Simulation summary

RhPt3 (Pm-3m), (111) surface, 9.0 Å film / LDA (remark: doubtful: it includes the strain energy of another functional's geometry) / surface energy γ: 2.20 J m-2
zirconium tungsten nitride (Zr3WN6) (No. 36), vanadium at the tungsten position, 1 out of 4 / PET-OMAD-S (machine-learned potential) / substitutional energy: -0.61 eV
ordered CsMg0.5Cd0.5P (No. 115), neutral native cesium interstitial, pure-element reservoirs, 24-atom supercell / SevenNet-l3i5 (machine-learned potential) / ΔEf: 1.93 eV
intermetallic YIrBi (No. 189) / PBEsol / C33: 154.9 GPa / C44: 56.56 GPa / νH: 0.315 / longitudinal sound speed in the polycrystalline material: 3.873 km/s / shear sound speed (polycrystalline): 2.012 km/s / Debye temperature from elastic constants: 239.8 K
Hf5Se4 (I4/m), neutral Hf vacancy (13-fold site), 27-atom cell, Hf-rich / r²SCAN / ΔEf: 1.24 eV
ordered Ta0.25Nb0.75O2F (No. 25) / r²SCAN / atomic volume: 15.2 Å3/atom
Ti4RhAg, (110) film, about 8 Å thick, with Cu for the outermost Rh / PBEsol / density of states within about 0.2 eV of the Fermi energy: 0.914 states/eV per atom / degree of spin polarisation around EF: 24.51 % / highest spin moment of any atom: 0.849 Bohr magnetons
BaWO4 (P21/m), Se substituting for O (site 2 of 3), 1 in 16 / r²SCAN / unit cell dimension a: 4.546 Å / unit cell dimension b: 5.614 Å / lattice parameter c: 7.765 Å / mean distance between the dopant and the closest atom: 2.393 Å / ΔV/V (per-atom volumes): 6.595 %
intermetallic TaZn2 (No. 194), indium at the zinc position (6-fold site), 1 out of 24 / r²SCAN / substitutional energy: 0.54 eV
Rh3BSn (No. 140) / r²SCAN / unit cell dimension a: 5.729 Å / lattice parameter c: 8.481 Å / ρ: 10.46 g cm⁻³ / mean nearest-neighbour distance: 2.198 Å / min. internuclear distance: 2.078 Å
BaSrCu2Si2, (11-20) film, about 8 Å thick, with Cs for the outermost Ba / PBEsol / vacuum work function: 2.96 eV
zirconium titanium tin selenide (Zr2TiSn2Se10) (No. 12) / rVV10 / density of states within about 0.4 eV of the Fermi energy: 0.231 states/eV per atom